Compound  Space group  Case  Theory  Remark  Result
InGaZnO4  P2/m  Zn–N complex (ZnGa–NO), Ga and Zn ordered in rows, charge +1, spin 1/2, on the O site with 2 Ga and 2 Zn at a mean 1.99 Å, about Cs symmetry, nucleus: Zn with 4 O at 1.98 to 2.20 Å and 1 N at 2.20 Å, 2.2 Å from the atom with the most spin, mean of 2 alike  PBEsol on HSE06 geometries  this charge is never the stable one; the isotropic part lacks core polarization  isotropic hyperfine coupling constant of ⁶⁷Zn 14.5 MHz; axial component (A∥ − A_iso)/2 of the ⁶⁷Zn hyperfine tensor 4.41 MHz
Ir(acac)(CO)2 adsorbed on Ir(111) precovered with 5.6 CO per nm²  -  1.61 nm² cell, acac: acetylacetonate  rev-vdW-DF2  -  net adsorbate charge (Bader partitioning of the electron density) -0.06 e; adsorption-induced work function shift Δφ -0.95 eV; harmonic ν_max of the adsorbate 3126 cm⁻¹
Al3Sc  Pm-3m  1/2[1-10](111) slip, interlayer gap 2.29 Å at the cut, pre-compressed by 3% along the slip-plane normal, stress held constant and its work counted  LDA on r2SCAN geometries  not checked against measurements  unstable stacking fault energy γ_usf with relaxation only normal to the slip plane 1253 mJ/m²; generalised stacking fault energy at complete slip, with relaxation restricted to the normal direction 736 mJ/m²
AlMe2Cl adsorbed on α-quartz SiO2(10-10) with 7.6 vicinal silanols per nm²  -  molecularly adsorbed at 0.76 per nm²  r2SCAN+rVV10  this method missed its lab check  adsorption energy relative to ½ [AlMe2Cl]2 -0.71 eV
non-crystalline Al2O3 with 7.2 surface OH groups per square nanometer  -  reaction [C4H7O2]* + MoCl5 → Cl* + [C4H7O2]MoCl4* at a full inhibitor layer of butanoic acid (bound by nPrCOOH + OH* → C4H7O2* + H2O; 4.5 per nm²), less one molecule per cell,, supercell area of 1.11 nm²  r2SCAN+rVV10  an unconfirmed saddle; one patch of a glass that a learned potential made; the reference layer relaxed to a lower form; the slab has a lower form  Mo–O distance between the reacting atoms in the transition state 2.22 Å; Cl–Al distance between the reacting atoms in the transition state 2.29 Å; Mo–Cl distance between the reacting atoms in the transition state 3.56 Å
perovskite BaTiO3 with 1 Ca for Ti and 1 O vacancy in 8 formula units  -  lowest arrangement found, stress-free, space group P1, pseudocubic axes a ≤ b ≤ c, single domain at 0 K and fixed strain  GGA-PBEsol  the same calculation in r2SCAN+rVV10 missed its lab check; a lower form of the perovskite cell exists; a very soft mode makes the permittivity uncertain along one axis; functionals give different space groups; the cell is polar, so this may be a frozen ferroelectric's response  avg. static dielectric constant κ 114; static dielectric constant ε0 in the a direction 292; static relative permittivity along the b axis 26.3; εc(0) 23.0
clean Cu(111) surface  -  reaction Ru(dmbd)(CO)3 → Ru(CO)3* + dmbd* (Ru(dmbd)(CO)3 = tricarbonyl(2,3-dimethylbutadiene)ruthenium) at a full inhibitor layer of pyridine (bound by pyridine → C5H4N* + ½ H2; 4.7 per nm²), 1.48 nm² supercell, gas pressure 10 Pa  transition-state theory on r2SCAN+rVV10  not checked against measurements; a surface atom is drawn up, over an unknown barrier; from a constrained structure, not a true saddle; the final products' energy is unknown; with estimated vibrations  log10 of the net rate per site in s⁻¹ at 150 °C, ignoring competing reactions -42.9; log10 of the net rate per site in s⁻¹ at 250 °C, ignoring competing reactions -35.4; log10 of the net rate per site in s⁻¹ at 350 °C, ignoring competing reactions -30.2
amorphous Ga-Zn oxide (Ga:Zn = 1:2)  -  O atom (bonded to 1 Ga and 2 Zn at 1.81 to 1.99 Å), defect-free, quenched sample 2  r²SCAN  such values missed their lab check; a learned potential made the glass; the sign means little, as η is near 1  nuclear quadrupole coupling constant C_Q of ¹⁷O -2.97 MHz; EFG tensor asymmetry 0.96
clean (100)-oriented TiN surface  -  O atom (bonded to C, and to Ti of the surface; O-C 1.23 Å, O-surface Ti 2.13 Å) of intact adsorbed tricarbonyl(1,3-cyclohexadiene)ruthenium, at a coverage of 0.86/nm²  RPBE ΔSCF on r2SCAN+rVV10 geometries  its lab check passed, but had no case like this  O 1s BE (vs. EF, one-point calibration to experiment) 531.85 eV
amorphous In-Ga-Zn oxide (In:Ga:Zn = 1:1:2)  -  O atom (neighbours Ga at 1.83 Å (which has 4 O), Zn at 2.16 Å (5 O), Zn at 2.18 Å (5 O), In at 2.19 Å (5 O); 3.35 Å from the defect) at an O vacancy (charge +2; the missing O was bonded to 2 In and 2 Zn; nearest metals Zn at 1.7 Å, In at 2.6 Å, Ga at 3.0 Å, Zn at 3.1 Å and Zn at 3.2 Å)  LAK on r2SCAN geometries  such values missed their lab check; a learned potential made the glass; includes a lasting rearrangement of the glass  nuclear quadrupole coupling constant C_Q of ¹⁷O 3.21 MHz; EFG tensor asymmetry 0.66
β-Ga2O3  C2/m  Cr on Ga's site, charge 0, spin 3/2, on the Ga site with 6 O at a mean 2.00 Å, about Cs symmetry, nucleus: Ga with 6 O at 1.94 to 2.08 Å, 3.08 Å from the atom with the most spin, mean of 2 alike  HSE  the isotropic part lacks core polarization  gallium-69 contact hyperfine constant 15.7 MHz; axial hyperfine coupling constant b of ⁶⁹Ga (with A∥ = a + 2b) 0.86 MHz
a free-standing (001) film of 2 cation layers cut from non-polar orthorhombic (Pbcn) Hf0.5Zr0.5O2  -  indexed on a 5.0 × 5.7 × 5.2 Å cell, Hf and Zr in alternate planes, bare  HSE06 on r2SCAN+rVV10 geometries  not checked against measurements  E_rel of the parent crystal (reference: bulk monoclinic P21/c) 84.5 meV per cation